Simulation summary

When gaseous PO2(OH) (name: hydroxodioxophosphorus) is calculated with G0W0@ωB97X-D3(BJ)//ωB97X-D3(BJ) (remark: not checked against measurements), the binding energy of occupied level 9, counted from the highest, with levels of like energy grouped is 21.7 eV, the binding energy of occupied level 10, counted from the highest, with levels of like energy grouped is 31.3 eV, the binding energy of occupied level 11, counted from the highest, with levels of like energy grouped is 32.3 eV and the binding energy of occupied level 12, counted from the highest, with levels of like energy grouped is 35.0 eV.

When gaseous CH2FCN (name: fluoroacetonitrile) is calculated with G0W0@ωB97X-D3(BJ)//ωB97X-D3(BJ) (remark: not checked against measurements), the binding energy of occupied level 9, counted from the highest, with levels of like energy grouped is 25.4 eV, the binding energy of occupied level 10, counted from the highest, with levels of like energy grouped is 29.0 eV and the binding energy of occupied level 11, counted from the highest, with levels of like energy grouped is 38.6 eV.